Calculated properties

Formula; Symmetry; Case; Theory; Remark; Result
Mg2CdO3; Immm; +3% biaxial strain in the (001) plane; optB88-vdW; -; "hole effective mass (harmonic mean over directions) 1.259 mₑ; energy difference ΔE with respect to the unstrained lattice 17.81 meV/atom; half-trace of the in-plane stress tensor (compression negative) 8.107 GPa"
NaLiTaNbO6; R3; +1% uniaxial strain along [1-100]; GLLB-SC; doubtful; hole effective mass (harmonic mean over directions) 3.848 mₑ